AgGaTeSe(011) surface in I212121 by DFT-r2SCAN -> surface energy γ 0.29 J m⁻²
ordered In0.75Ga0.25P(100) surface in P-43m by r²SCAN+rVV10 -> surface energy γ 0.69 J m⁻²